Calculated properties

r²SCAN+rVV10 run on clean ruthenium (0001) surface, reaction Hf(OiPr)4 → C12H27HfO4* + H* (by C-H scission; Hf(OiPr)4 = tetraisopropoxohafnium) at a full inhibitor layer of (dimethylamino)trimethylsilane (bound by SiMe3(NMe2) → SiC5H14N* + ½ H2; 1.9 per nm²), less one molecule per cell,, 1.57 nm² periodic slab model finished: q_Bader of the reacting Ru atom at the transition state = 0.05 e, q_Bader of the reacting C atom at the transition state = 0.42 e, q_Bader of the reacting H atom at the transition state = -0.08 e